Simulation summary

Compound; Case; Functional; Remark; Result
Rh(CH2CHCH2)(CO)2 + Si2H6 → Rh(CH2CHCH2)(SiH3)2(CO)2 (gas phase, oxidative addition); -; PW6B95-D3(BJ)//ωB97X-D3(BJ); the same calculation in ωB97M-V missed its lab check on transition metals' reaction enthalpies; enthalpy change from reactants to products at 298 K -53.3 kJ mol⁻¹
(2×1) reconstruction of clean Si(001); band of the bend of GeH bonded to three Si (2 modes per cell) at the reacting site after the step SiH2Cl2(g) → SiHCl2* + H* (at neighbouring atoms of two dimers in one row (bare Ge and bare Ge)), 2.4 nm² supercell; rev-vdW-DF2; "not checked against measurements; the product may have lower forms"; I_IR per cell (E ⊥ surface) 0.1 km/mol